Computed values

Compound; Symmetry; Case; Theory; Remark; Result
Ge(001)-(2×1), bare except at the reaction site; -; "reaction SbH* → Sb* + H* (decomposition of an adsorbed fragment; the group's H moves to a surface Ge atom that is three or more bonds from its site) bridging neighbouring atoms of two dimers in one row (Ge and Ge), 2.56 nm² surface cell"; r2SCAN+rVV10; -; length of the new H-Ge bond in the product 1.55 Å
hydroxylated alpha-Al2O3 (0001) carrying 15.3 × 10¹⁴ bridging OH/cm²; -; "band of the antisymmetric C-H stretch of CH2 bonded to C and Zn (mixed with the antisymmetric C-H stretch of CH3 bonded to C; one mode per cell) at the reacting site after the step O-SiMe3* + ZnEt2 → O-ZnEt* + SiMe3Et (earlier: SiMe3(NMe2) binds at O-H and loses NMe2 as HNMe2), cell area 1.4 nm²"; r2SCAN+rVV10; the product may have lower forms; "mean length of the stretching bonds 1.096 Å; Cartesian force constant between the bond's two atoms (along the bond) 29.2 eV/Å²; share of the named motion in the band 63 %"
transition state of the gas-phase oxidative addition Rh(EtCp)(CO) + CH3CH2I → Rh(C2H5)(EtCp)I(CO); -; on the singlet potential energy surface; ωB97X-D3(BJ); -; "C-I distance (breaking bond) 2.40 Å; C-I Mayer bond order (breaking bond) 0.69; Rh-C distance (forming bond) 2.61 Å; Rh-C Mayer bond order (forming bond) 0.28; Rh-I distance (forming bond) 2.63 Å; Rh-I Mayer bond order (forming bond) 0.62"
a-SiO2 (4.1 OH/nm²); -; band of the symmetric Si-Cl stretch of Cl bonded to Si (one mode per cell) at the reacting site after the step O-H* + SiCl4 → O-SiCl3* + HCl, cell area 1.5 nm²; r2SCAN+rVV10; "one small patch, and a learned potential made the glass; the product may have lower forms"; "mean length of the stretching bonds 2.029 Å; Cartesian force constant between the bond's two atoms (along the bond) 15.6 eV/Å²"
bare TiN(100); -; "surface Ti atom (bonded to 5 N, and to C of the adsorbate; 0.1 Å below the adsorbate-free surface's top heavy atom; one of 2 alike) beside intact adsorbed CF, coverage 0.86 per nm²"; r2SCAN on r2SCAN+rVV10 geometries; at best metastable, as a reacted form is lower; "Bader charge of Ti (ground state) 1.82 e; Bader charge of Ti (with the core hole, counting its charge) 1.46 e"
hexagonal lanthanum oxide; -; aluminum–germanium defect pair (Al_La–Ge_La), in the q = -3 charge state; r2SCAN; such values missed their lab check, which had only other elements; "initial-state La 3d binding-energy shift from the perfect crystal (one atom 4.9 Å from the defect's centre) -0.49 eV; initial-state La 3d binding-energy shift from the perfect crystal (one atom 5.0 Å from the defect's centre) -0.27 eV"
reaction Mo(CH3NCH2)* → Mo* + CH3NCH2* on Si-terminated Mo3Si(110) precovered with 17.7 Si per nm²; -; surface cell area 1.35 nm²; harmonic transition-state theory on optB88-vdW//rev-vdW-DF2; "the same calculation in rev-vdW-DF2 missed its lab check on clean surfaces' barriers; the surface itself rearranges; an adsorbed state may be short-lived; the barrier may be too high, as the path starts above the reactants' lowest state; the search may have missed a lower arrangement of the layer; only an estimate, as no saddle converged"; log10 of the backward rate constant in s⁻¹ (300 °C, per site at unit coverages) 0.8
Ta diffusion along the coincidence interface of Ru(0001) with Ta-terminated WC-type TaN(0001); -; near-coincidence 16:13 cell, rotated through 13.9°, TaN layer under 2.2% and 2.2% in-plane strain; PBEsol; "the same calculation in r2SCAN missed its lab check; an idealized interface"; energy of the substitutional Ta above the most stable state of Ta there 0.00 eV
amorphous HfO2 on amorphous InGaZn4O7; -; "Hf atom (bonded to 5 O at 1.98 to 2.11 Å; 3.2 Å from the defect's centre; 1.0 Å into the amorphous HfO2 from the interface) at an O vacancy with added 2 H (charge +2; 1.4 Å into the amorphous InGaZn4O7 from the interface) in a stack"; HSE06; "one small model of the interface; includes a wider rearrangement of the stack; atoms move off their sites"; intrinsic-atomic-orbital (IAO) charge of Hf (ground state) 1.48 e
Ru (ruthenium); P63/mmc, No. 194; ordered alloy with Mg on 1 of 16 Ru sites, charge-neutral Ru15Mg cell with P-6m2 symmetry, under [0001] uniaxial tensile stress, remaining stresses zero; r2SCAN; run without spin, though a magnetic state lies lower at the highest stress; "transverse strain (perpendicular to the load and to [2-1-10], at 1% tensile strain) -0.2 %; transverse strain (perpendicular to the load and to [2-1-10], at 2.5% tensile strain) -0.6 %; transverse strain (perpendicular to the load and to [2-1-10], at 5% tensile strain) -1.1 %; transverse strain (perpendicular to the load and to [2-1-10], at 7.5% tensile strain) -1.5 %; transverse strain (perpendicular to the load and to [2-1-10], at 10% tensile strain) -1.9 %; transverse strain (perpendicular to the load and to [2-1-10], at 12.5% tensile strain) -2.4 %"
a shorted capacitor of polar (Pca21) Hf0.5Zr0.5O2 (001) between Ti-ended TiN(111) electrodes; -; 8 cation planes thick, ordered alloy, rock-salt TiN strained to fit the film, abrupt single-domain model, polarization counted from cubic fluorite, with Ta in place of the metal of the electrode's first plane at its top interface, polarized toward the top interface, at the interface that the polarization points toward; r2SCAN+rVV10; not checked against measurements; "distance from the film's outermost cations to the electrode's first plane 2.59 Å; buckling of the electrode's first plane 0.41 Å; Bader charge of the nearer half of the electrode 2.03 e/nm²; mean Bader charge of the film's outermost O -1.33 e; greatest height of the film's O beyond its outermost cations 1.40 Å"
monoclinic zirconia; -; hafnium–oxygen defect pair (Hf_Zr–O_i), charge -2, atom: Zr with 8 O at 2.07 to 2.40 Å, 2.1 Å from the defect; HSE06 ΔSCF on r2SCAN geometries; such values missed their lab check, which had only other elements; core-level Zr 3d binding-energy shift (relative to the perfect crystal) -0.63 eV